Computed values

* amorphous In<sub>2</sub>O<sub>3</sub> (a-In<sub>2</sub>O<sub>3</sub>), 108 O atoms, defect-free, quenched sample 5: r2SCAN (remark: not checked against measurements; a learned potential made the glass) standard deviation of per-atom O 1s binding-energy shifts in the initial-state approximation 0.31 eV, most negative deviation of the initial-state oxygen 1s binding energy from its mean -0.77 eV, highest initial-state O 1s binding energy minus the mean for the same atoms 0.71 eV